Simulation summary

| formula | symmetry | system | theory | r2SCAN energy change on adsorption of H2O without dissociation [eV] |
|---|---|---|---|---|
| Mn3Ir5 | Cmmm, orthorhombic | (221)-oriented surface | r2SCAN meta-GGA | -0.49 |
| V11S16 | P-1, triclinic | (001)-oriented surface | r2SCAN meta-GGA | -0.69 |
| Pd13Tl2 | Fmmm, orthorhombic | (001)-oriented surface | r2SCAN meta-GGA | -0.40 |
| Fe3Ni20B6 | Fm-3m, cubic | (111)-oriented surface | r2SCAN meta-GGA | -0.71 |
| Ni9Pt7 | R-3m, rhombohedral | (0001)-oriented surface | r2SCAN meta-GGA | -0.57 |
| Ta6Au2C3 | R-3m, rhombohedral | (0001)-oriented surface | r2SCAN meta-GGA | -0.30 |
| ScNiB3 | P-6m2, hexagonal | (0001)-oriented surface | r2SCAN meta-GGA | -0.72 |
| Au4Ti11N8 | R-3m | (0001) surface | r2SCAN meta-GGA | -0.27 |
| Pb3Bi24ThTe12Se12S4 | Cm, monoclinic | (001)-oriented surface | r2SCAN meta-GGA | -0.13 |
| L12 trinickel silicide | - | (111)-oriented surface | r2SCAN meta-GGA | -0.45 |
| Ta3Au2C2 | R-3m, rhombohedral | (0001)-oriented surface | r2SCAN meta-GGA | -0.28 |
| NbRh5Se | P4/mmm, tetragonal | (001)-oriented surface | r2SCAN meta-GGA | -0.35 |